Ag6Cu intermetallic (space group R-3m), (11-20)-oriented surface, 7.1-Å-thick slab
functional: DFT-HSE06
remark: doubtful: it includes the strain energy of another functional's geometry
γ_surf: 0.91 J m⁻²

Ba2SrIn intermetallic (space group I-4), (100)-oriented surface, 14.1-Å-thick slab
functional: PET-OMat-S (machine-learned potential)
γ_surf: 0.25 J m⁻²

SrAg2SeTe (space group P3m1), (11-20)-oriented surface, 6.8-Å-thick slab
functional: DFT-PBEsol
γ_surf: 0.44 J m⁻²

Pb3Sn2STe4 (space group R3m), (11-20)-oriented surface, 4.4-Å-thick slab
functional: DFT-PBEsol
γ_surf: 0.25 J m⁻²

Ag4Al3 (space group R-3m), (11-20) surface, 7.2 Å film
functional: EAM (force field)
γ_surf: 1.08 J m⁻²

scandium chromium hydride (Sc2CrH6) (space group Fm-3m), (111)-oriented surface, 3.7-Å-thick slab
functional: DFT (LDA)
remark: doubtful: it includes the strain energy of another functional's geometry
γ_surf: 1.19 J m⁻²

magnesium nickel nitride (MgNiN) (space group P4/mmm), (110)-oriented surface, 6.6-Å-thick slab
functional: DFT-PBEsol
γ_surf: 0.86 J m⁻²

WPt3Cu2 intermetallic (space group P4/mmm), (110)-oriented surface, 7.8-Å-thick slab
functional: DFT (LDA)
γ_surf: 2.94 J m⁻²

Pd6AuZn2 intermetallic (space group Fmmm), (010)-oriented surface, 10.9-Å-thick slab
functional: vdW-DF3-opt1
remark: doubtful: it includes the strain energy of another functional's geometry
γ_surf: 1.89 J m⁻²

KHBr2 (space group I4/mcm), (100) surface, 10.9 Å film
functional: SCAN
remark: doubtful: it includes the strain energy of another functional's geometry
γ_surf: 0.13 J m⁻²

NiCu intermetallic (space group Pnma), (100)-oriented surface, 7.0-Å-thick slab
functional: DFT-PBEsol
γ_surf: 2.27 J m⁻²

CaAuCuGe2 (space group I-4m2), (100) surface, 6.3 Å film
functional: r²SCAN+SOC
remark: doubtful: it includes the strain energy of another functional's geometry
γ_surf: 1.01 J m⁻²

InAlPAs (space group Pmm2), (010)-oriented surface, 10.2-Å-thick slab
functional: DFT (LDA)
remark: doubtful: it includes the strain energy of another functional's geometry
γ_surf: 0.89 J m⁻²

ordered TaW0.5Mo0.5 (space group P4/mmm), (110)-oriented surface, 9.1-Å-thick slab
functional: DFT (LDA)
remark: doubtful: it includes the strain energy of another functional's geometry
γ_surf: 3.17 J m⁻²

Mo2Co3Si4 (space group Imm2), (100) surface, 7.7 Å film
functional: DFT-r2SCAN
γ_surf: 2.23 J m⁻²

indium gallium aluminum phosphide (InGa3Al2P6) (space group C2), (100)-oriented surface, 5.9-Å-thick slab
functional: DFT-r2SCAN
γ_surf: 1.00 J m⁻²

ordered Rb0.5Li0.5Cl (space group P4/nmm), (100)-oriented surface, 4.7-Å-thick slab
functional: HSE12s
remark: doubtful: it includes the strain energy of another functional's geometry
γ_surf: 0.18 J m⁻²

Si2CGe (space group Fmm2), (100)-oriented surface, 5.2-Å-thick slab
functional: TM
remark: doubtful: it includes the strain energy of another functional's geometry
γ_surf: 1.31 J m⁻²

barium strontium chromium oxide (BaSrCrO4) (space group P21/m), (010)-oriented surface, 8.7-Å-thick slab
functional: SevenNet-l3i5 (machine-learned potential)
γ_surf: 0.45 J m⁻²

Rb2PdF6 (space group Fm-3m), (111) surface, 9.9 Å film
functional: rev-vdW-DF2
remark: doubtful: it includes the strain energy of another functional's geometry
γ_surf: 0.18 J m⁻²

CaMnAsH (space group P4/nmm), (100)-oriented surface, 7.6-Å-thick slab
functional: mBEEF
remark: doubtful: it includes the strain energy of another functional's geometry
γ_surf: 0.93 J m⁻²

CaScCu2Ga2 intermetallic (space group P-3m1), (11-20)-oriented surface, 4.3-Å-thick slab
functional: DFT-HSE06
remark: doubtful: it includes the strain energy of another functional's geometry
γ_surf: 1.29 J m⁻²

copper indium aluminum sulfide (Cu2InAlS4) (space group I-42m), (100)-oriented surface, 8.1-Å-thick slab
functional: WC
remark: doubtful: it includes the strain energy of another functional's geometry
γ_surf: 0.94 J m⁻²

ScW intermetallic (space group P4/nmm), (001)-oriented surface, 22.5-Å-thick slab
functional: DFT-PBEsol
γ_surf: 0.83 J m⁻²